[TPSS] Al2SeSBr2 (space group Pm): strong-absorption onset (α = 10 μm⁻¹) = 4.564 eV, reflectance at 589 nm = 14.03 %, index of refraction at 589 nm = 2.198, imaginary refractive index (589 nm) = 0.000, index of refraction at 193 nm = 2.011, imaginary refractive index (193 nm) = 1.389